Calculated properties

Task: estimate the DFT-PBE result for trigonal Te(10-11) surface in P3121, #152 (8.4 Å film).
Answer: mean distance to the nearest neighbour 2.745 Å, distance between the film's outermost nuclei 9.316 Å and shortest distance between two atoms 2.660 Å

Task: estimate the LAK result for O4SiSn(010) surface in Cmmm, #65 (12.9 Å film) (remark: doubtful: it includes the strain energy of another functional's geometry).
Answer: surface energy 1.44 J/m2

Task: estimate the DFT-PBE result for face-centered cubic Ti(110) surface (17.2 Å film).
Answer: density of states within about 0.2 eV of the Fermi level 1.581 states/eV per atom

Task: estimate the r²SCAN+rVV10 result for Ge replacing B (site 2 of 3) in Al2B3GaN6 in P3m1, #156 (1 in 12) (remark: doubtful: the moment doesn't fit the electron count, so bands are partly filled on this k-mesh).
Answer: net spin moment of the cell 0.520 μB and largest spin moment on one atom 0.056 μB

Task: estimate the DFT (LDA) result for the (100) surface of Al2O3 in Pbcn (14.2 Å film).
Answer: electron affinity 2.36 eV
In the lab, Al2O3 (amorphous) shows an electron affinity of 3 eV.

Task: estimate the MACE-MPA-0 (machine-learned potential) result for OSZn2 in P-4m2, #115.
Answer: highest zone-centre vibration of the computed cell 389.0 cm⁻¹ and energy of mixing from ZnO and ZnS in the F-43m structure 90.03 meV/atom

Task: estimate the PW91 result for AlAs6Ga6InP2 in Cm, #8.
Answer: calculated band gap 0.69 eV

Task: estimate the PET-MAD-S 1.6 (machine-learned potential) result for the (111) surface plane of frankdicksonite (BaF2) (7.2 Å film).
Answer: surface energy 0.37 J/m2
Experiment gives it a surface energy of 0.28 J/m² ((111) face, extrapolated to 0 K, cleavage or contact angle).

Task: estimate the DFT (LDA) result for InGaBAl3N6 in Cm (remark: doubtful: the cells may differ in a second way, such as a distortion that only some of them made, so their differences needn't come from the stated change).
Answer: mean electron mass 0.31 m_e

Task: estimate the DFT-PBEsol result for γ-CuTi in P4/nmm, #129.
Answer: density of states within about 0.2 eV of the Fermi level 0.626 states/eV per atom and mean Fermi velocity 3.791 10⁵ m/s

Task: estimate the revPBE result for a (110) slab of tantalum niobium carbide (TaNbC2) (about 11 Å thick ({100} on the underlying cubic axes)).
Answer: work function 3.44 eV

Q: What does DFT-PBEsol give for the (100) surface of TiTaGe2Si2 in C2 (6.4 Å film)?
A: The work function is 4.31 eV.

Task: estimate the DFT-PBE result for a neutral Si vacancy defect in GeO4Si in I-4, #82 (30-atom cell).
Answer: mean outward shift of the defect site's first shell of neighbours -0.252 Å and largest shift of a host atom 0.949 Å

Q: What does DFT-r2SCAN give for the Rb-K-Ba-Sr compound RbKBa5Sr in Amm2, #38?
A: The mean distance from Sr to its 12 nearest neighbours is 4.598 Å.

Task: estimate the PW91 result for BiInNSc(11-20) surface in P3m1, #156 (5.3 Å film) (remark: doubtful: the cells may differ in a second way, such as a distortion that only some of them made, so their differences needn't come from the stated change).
Answer: density of states within about 0.2 eV of the Fermi level 0.289 states/eV per atom

Q: What does DFT (LDA) give for Nb4C3Si in P63/mmc?
A: The density of states within about 0.4 eV of the Fermi level is 0.406 states/eV per atom.